DFT results

compound  method  remark  Allen-Feldman thermal conductivity at 600 K [W/mK]
amorphous Se72In14Te9As5  r2SCAN+rVV10  a learned potential made the glass; this method failed its lab check; its conductivities tend to be low  0.157